{"compound": "Sc2Mn2FeCo3C2", "space_group": "Fmmm", "method": "PET-OMat-S (machine-learned potential)", "ΔHf [eV atom⁻¹]": -0.2}
{"compound": "BiSn₂Au", "space_group": "R3m", "method": "MACE-MPA-0 (machine-learned potential)", "ΔHf [eV atom⁻¹]": 0.0}
{"compound": "Cu₄PtCo₂", "space_group": "P1", "method": "r2SCAN", "remark": "doubtful: it includes the strain energy of another functional's geometry", "ΔHf [eV atom⁻¹]": 0.0}
{"compound": "Sn₄Ge₆SiC", "space_group": "Cm", "method": "PET-MAD-S 1.6 (machine-learned potential)", "ΔHf [eV atom⁻¹]": 0.3}
{"compound": "SnZrS₄", "space_group": "C2/c", "method": "r2SCAN+D3(BJ)", "ΔHf [eV atom⁻¹]": -1.2}
{"compound": "Au₄Ba₃", "space_group": "Immm", "method": "HSE06", "remark": "doubtful: it includes the strain energy of another functional's geometry", "ΔHf [eV atom⁻¹]": -0.7}
{"compound": "Hf3Ni4Ge2Si2", "space_group": "Immm", "method": "PET-OMat-S (machine-learned potential)", "ΔHf [eV atom⁻¹]": -0.8}
{"compound": "ZrHf₂C₂N", "space_group": "P3m1", "method": "MACE-MPA-0 (machine-learned potential)", "ΔHf [eV atom⁻¹]": -1.3}
{"compound": "Cu₅Ti", "space_group": "F4̄3m", "method": "SevenNet-l3i5 (machine-learned potential)", "ΔHf [eV atom⁻¹]": 0.0}
{"compound": "MgBa₂F₆", "space_group": "P3̄m1", "method": "r2SCAN+SOC", "remark": "doubtful: it includes the strain energy of another functional's geometry", "ΔHf [eV atom⁻¹]": -4.1}
{"compound": "ordered Cd₀.₆Zn₀.₁Hg₀.₃Se₀.₂Te₀.₈", "space_group": "Pm", "method": "PET-MAD-S 1.6 (machine-learned potential)", "ΔHf [eV atom⁻¹]": -0.5}
{"compound": "V3Se4", "space_group": "C2/m", "method": "PBEsol", "remark": "not the ground state", "ΔHf [eV atom⁻¹]": -0.8}